Computed values

gaseous AlH2(PH3), name: dihydrido(phosphine)aluminium
functional: ωB97M-V//ωB97X-D3(BJ)
Al 3p character of the vertically ionized orbital: 57 %
Al 3s character of the vertically ionized orbital: 17 %
H 1s character of the vertically ionized orbital: 13 %
fraction of the vertically ionized orbital outside the occupied free-atom shells: 8 %
root-mean-square radius of the orbital emptied on vertical ionisation: 1.9 Å

gaseous AlH2(NH3), name: amminedihydridoaluminium
functional: ωB97M-V//ωB97X-D3(BJ)
Al 3p character of the vertically ionized orbital: 61 %
Al 3s character of the vertically ionized orbital: 20 %
H 1s character of the vertically ionized orbital: 11 %
fraction of the vertically ionized orbital outside the occupied free-atom shells: 7 %
root-mean-square radius of the orbital emptied on vertical ionisation: 1.8 Å

gaseous Al(iPr)Cl, name: chloro(isopropyl)aluminium
functional: ωB97M-V//ωB97X-D3(BJ)
Al 3p character of the vertically ionized orbital: 32 %
Al 3s character of the vertically ionized orbital: 30 %
C 2p character of the vertically ionized orbital: 18 %
Cl 3p character of the vertically ionized orbital: 8 %
fraction of the vertically ionized orbital outside the occupied free-atom shells: 6 %
root-mean-square radius of the orbital emptied on vertical ionisation: 2.0 Å

gaseous AlHCl, name: chlorohydridoaluminium
functional: ωB97M-V//ωB97X-D3(BJ)
Al 3p character of the vertically ionized orbital: 34 %
Al 3s character of the vertically ionized orbital: 34 %
H 1s character of the vertically ionized orbital: 14 %
Cl 3p character of the vertically ionized orbital: 11 %
fraction of the vertically ionized orbital outside the occupied free-atom shells: 7 %
root-mean-square radius of the orbital emptied on vertical ionisation: 1.8 Å

gaseous AlH(OMe), name: hydrido(methoxo)aluminium
functional: ωB97M-V//ωB97X-D3(BJ)
Al 3p character of the vertically ionized orbital: 36 %
Al 3s character of the vertically ionized orbital: 34 %
H 1s character of the vertically ionized orbital: 14 %
O 2p character of the vertically ionized orbital: 9 %
fraction of the vertically ionized orbital outside the occupied free-atom shells: 7 %
root-mean-square radius of the orbital emptied on vertical ionisation: 1.7 Å

gaseous Al(SiH3), name: (silyl)aluminium
functional: ωB97M-V//ωB97X-D3(BJ)
Al 3p character of the vertically ionized orbital: 31 %
Si 3p character of the vertically ionized orbital: 27 %
Al 3s character of the vertically ionized orbital: 25 %
H 1s character of the vertically ionized orbital: 7 %
fraction of the vertically ionized orbital outside the occupied free-atom shells: 7 %
root-mean-square radius of the orbital emptied on vertical ionisation: 2.1 Å

gaseous Al(NH3), name: amminealuminium
functional: ωB97M-V//ωB97X-D3(BJ)
remark: a structure keeps a stray imaginary mode
Al 3p character of the vertically ionized orbital: 95 %
fraction of the vertically ionized orbital outside the occupied free-atom shells: 5 %
root-mean-square radius of the orbital emptied on vertical ionisation: 2.2 Å

gaseous AlMe(SH), name: methyl(sulfanyl)aluminium
functional: ωB97M-V//ωB97X-D3(BJ)
Al 3p character of the vertically ionized orbital: 34 %
Al 3s character of the vertically ionized orbital: 33 %
S 3p character of the vertically ionized orbital: 12 %
C 2p character of the vertically ionized orbital: 9 %
fraction of the vertically ionized orbital outside the occupied free-atom shells: 7 %
root-mean-square radius of the orbital emptied on vertical ionisation: 1.9 Å

gaseous AlH(NMe2), name: (dimethylamido)hydridoaluminium
functional: ωB97M-V//ωB97X-D3(BJ)
Al 3p character of the vertically ionized orbital: 46 %
Al 3s character of the vertically ionized orbital: 30 %
H 1s character of the vertically ionized orbital: 12 %
fraction of the vertically ionized orbital outside the occupied free-atom shells: 6 %
root-mean-square radius of the orbital emptied on vertical ionisation: 1.7 Å